Computed values

With r²SCAN, we obtain for Fe4Ni5As5 in I-4 a magnetic moment of 1.21 μB/atom.
Calculations on hexagonal manganese(II) tellurite (MnTeO3) in P6_3mc with r2SCAN+U yield a magnetic moment of 0.00 μB/atom.
With r2SCAN+rVV10, we obtain for stannite SnHgCu2Se4 a magnetic moment of 0.00 μB/atom.
Calculations on Cs2Pt4Cd3 in Ibam with r²SCAN yield a magnetic moment of 0.00 μB/atom.
With r²SCAN, we obtain for tetragonal ditantalum pentoxide (Ta2O5) in I-4m2 a magnetic moment of 0.00 μB/atom.
With r2SCAN+rVV10, we obtain for trigonal Cs2SiTeO6 in P-31c a magnetic moment of 0.00 μB/atom.
With r²SCAN, we obtain for tetragonal ScBaO2F in P4/mmm a magnetic moment of 0.00 μB/atom.
Calculations on tetragonal WCdLi4N4 in I-42m with r2SCAN+rVV10 yield a magnetic moment of 0.00 μB/atom.
With r²SCAN, we obtain for Ti3Re in Fm-3m a magnetic moment of 0.63 μB/atom.
When MnNiF6 (R-3) is measured, the saturation moment per atom is 0.569 μB (LiSbF6 type, 4.2 K, magnetization vs 1/H). With GGA-PBE, we obtain for rhombohedral MnNiF6 in R-3 a magnetic moment of 0.00 μB/atom.
Calculations on monoclinic La2OF4 in Cc with r²SCAN yield a magnetic moment of 0.00 μB/atom.
Calculations on GdMg8Ag in P21/m with r²SCAN (remark: the magnetic order is undecided) yield a magnetic moment of 0.00 μB/atom.